a-La2O3/a-SiO2 interface with a nearby oxygen vacancy, at a depth of 0.5 Å in amorphous La2O3 from interface 1 by DFT-r2SCAN (remark: one site in one model; the same calculation in HSE06 missed its lab check) => transition level above valence band of amorphous La2O3 (+1/0) 1.59 eV